the aqueous cleavage of the Ga-O bond of GaF2(H2O)-OGa(OH)2(H2O) (a cluster model of Ga2O3) by HF with H3O⁺ (3 further explicit waters, etchant at 1 mol/L, its parts already together, a path on which the metal first binds the new group) was studied in PBE0-D3(BJ)/SMD//B3LYP-D4 (remark: this method missed its lab check; includes the metal's uptake of water; the metal may hold too few waters; forms with a further bridge, which can be much lower, were left out), where its relative Gibbs energy of the pre-reactive complex (25 °C, separated reactants as zero) equals -29.7 kJ/mol, its Gibbs free energy of the first transition state (Ga-F bond formation and H transfer) relative to the separated reactants at 25 °C equals -6.4 kJ/mol, its Gibbs free energy of the intermediate (bond intact, new non-water ligand on the metal) relative to the separated reactants at 25 °C equals -44.8 kJ/mol, its ΔG_TS2 relative to the free reactants (Ga-O breaking, T = 25 °C) equals -9.8 kJ/mol and its Gibbs energy ΔG of the post-reactive complex relative to the reactants at infinite separation (25 °C) equals -33.2 kJ/mol.